Calculated properties

Q: What does GGA-PBE give for Si6GeC5 (P31m) (-1% (0001) biaxial strain)?
A: The hole mass (harmonic mean over directions) is 0.540 m_e, the energy relative to the unstrained cell is 3.975 meV/atom and the mean in-plane stress, positive in tension is -4.831 GPa.

Q: What does GGA-PBEsol give for BaPbTi2O6 (P4/mmm) (remark: doubtful)?
A: The hole mass (harmonic mean over directions) is 0.837 m_e.

Q: What does GGA-PBE give for ordered Hf0.5Zr0.25Ti0.25O2 (C222) (+2.4% (001) biaxial strain) (remark: doubtful)?
A: The hole mass (harmonic mean over directions) is 2.026 m_e.

Task: estimate the GFN1-xTB (tight binding) result for ZrSi4GeN8 (I-4) (+0.8% (001) biaxial strain) (remark: doubtful).
Answer: hole mass (harmonic mean over directions) 6.940 m_e

Q: What does r²SCAN give for Zn3InScO6 (R3m)?
A: The hole mass (harmonic mean over directions) is 1.282 m_e.

Q: What does GGA-PBEsol give for ordered PbSe0.5Te0.5 (R-3m) (remark: doubtful)?
A: The hole mass (harmonic mean over directions) is 0.103 m_e.

Q: What does r²SCAN give for TiWO5 (I4mm) (remark: doubtful)?
A: The hole mass (harmonic mean over directions) is 1.452 m_e.

Task: estimate the GGA-PBEsol result for KLaO2 (R-3m).
Answer: hole mass (harmonic mean over directions) 1.552 m_e

Q: What does r²SCAN give for a two-dimensional structure of SnO (stannous oxide) (uniaxial Δa/a_0 = +1.2%, with a the shortest lattice vector) (remark: doubtful)?
A: The hole mass (harmonic mean over directions) is 4.667 m_e.

Q: What does GGA-PBEsol give for SbTaO4 (Cmmm) (remark: doubtful)?
A: The hole mass (harmonic mean over directions) is 1.364 m_e.

Q: What does MS2 give for GeSi2N4 (Pm) (+2% biaxial strain in the (001) plane)?
A: The hole mass (harmonic mean over directions) is 1.157 m_e.

Task: estimate the GGA-PBEsol result for In4Te5O (Cm) (remark: doubtful).
Answer: hole mass (harmonic mean over directions) 0.600 m_e

Q: What does r²SCAN give for MgZnSi2As4 (I-4) (-1.2% uniaxial strain along [110])?
A: The hole mass (harmonic mean over directions) is 0.236 m_e, the energy relative to the unstrained cell is 1.014 meV/atom and the uniaxial stress, positive in tension is -1.191 GPa.

Task: estimate the r2SCAN+D3(BJ) result for HfPtS4 (P2/m) (+1.5% (100) biaxial strain).
Answer: hole mass (harmonic mean over directions) 0.766 m_e, energy relative to the unstrained cell 4.331 meV/atom and mean in-plane stress, positive in tension 2.305 GPa

Q: What does r²SCAN give for SiO2 (Imma) (+0.8% biaxial strain in the (100) plane) (remark: doubtful)?
A: The hole mass (harmonic mean over directions) is 1.882 m_e.

Task: estimate the DFT-LDA result for Ag2TaAsO6 (R-3).
Answer: hole mass (harmonic mean over directions) 1.901 m_e

Q: What does rVV10 give for Y2Ge2O5 (P-3m1)?
A: The hole mass (harmonic mean over directions) is 1.811 m_e.

Task: estimate the rev-vdW-DF2 result for HfGeTi2O8 (Pmm2) (-2% biaxial strain in the (001) plane).
Answer: hole mass (harmonic mean over directions) 2.230 m_e

Task: estimate the GGA-PBE result for Ca3PF3 (Pm-3m).
Answer: hole mass (harmonic mean over directions) 0.481 m_e

Task: estimate the GGA-PBE result for HfGeZr2S8 (P-42m) (remark: doubtful).
Answer: hole mass (harmonic mean over directions) 1.117 m_e

Task: estimate the GGA-PBEsol result for CuTaO3 (R-3c) (remark: doubtful).
Answer: hole mass (harmonic mean over directions) 2.528 m_e

Q: What does r2SCAN+D3(BJ)-ATM+SOC give for Li2ZrTeO6 (R3) (+0.8% (0001) biaxial strain) (remark: doubtful)?
A: The hole mass (harmonic mean over directions) is 2.347 m_e.

Q: What does GLLB-SC give for a sheet of In2GaSe3 (+1% uniaxial strain along a shortest lattice vector)?
A: The hole mass (harmonic mean over directions) is 3.408 m_e.

Task: estimate the DFT-LDA result for Sb2CO5 (Imm2) (at 1.5 GPa).
Answer: hole mass (harmonic mean over directions) 1.246 m_e